DFT results

At the HSE (25% exact exchange in Si, 33% in Ge) defect energies with mass action level, 10^20.04 cm⁻³ B-doped silicon grown at a temperature of 850 °C shows a log₁₀ of the free-hole density nh in cm⁻³ of 20.04 and a solute supersaturation Δμ of 0.518 eV.
At the r2SCAN+rVV10 level, the (1 0 0) face of KPd3Si [#221] shows a WF of 2.9 eV.
At the PySCF (B3LYP, small basis) level, BMeCl(OCH2CF3), 375 °C shows an oxide-surface reaction energy of -0.35 eV, a log10 of the oxide selectivity of -3.24, a log₁₀(exposure to coat the hole/(Pa·s)) of 3.58 and a log10 of the coated area fraction on the slower surface of -2.75.
At the optB86b-vdW level, CuCdI3 [#166] shows a volume per atom of 32 Å^3/atom.
In the lab, La2S3 (phase not stated) shows a band gap of 2.8 eV. At the HSE level, alpha-La2S3 shows a calculated band gap of 1.8 eV.
At the r²SCAN level, Ce2Cu2In [P4/mbm] shows a volume per atom of 23 Å^3/atom.
At the r²SCAN level, Sc3RhO6 [#148] shows a volume per atom of 12 Å^3/atom.
According to r²SCAN, TmCuIn [P-62m] has a density ρ of 9.53 g/cc, an E_hull (compound itself excluded from the hull) of 7 meV/atom and an electronic DOS g(EF) of 0.39 per eV per atom.
At the HSE06+D3 level, ZrNF [#113] shows a total magnetic moment per atom of 0.0 μ_B/atom.
As measured, WO3 (P21/c) has a density of 7.16 g/cm³ (crystalline, approximate) and a cohesive energy of 2439.8 kJ/mol, or 6.3217 eV per atom (atomisation enthalpy at 298 K). According to r²SCAN, WO3 [#227] has a density ρ of 5.73 g/cc, an E_hull (compound itself excluded from the hull) of 50 meV/atom and a cohesive energy Ec of 6.39 eV/atom.
At the r²SCAN level, NiRhBi6 [#26] shows a calculated band gap of 0.0 eV.
At the r2SCAN+rVV10 level, NbO2Cl [#11] shows a density ρ of 3.65 g/cc, an E_hull (compound itself excluded from the hull) of 16 meV/atom and a cohesive energy Ec of 5.96 eV/atom.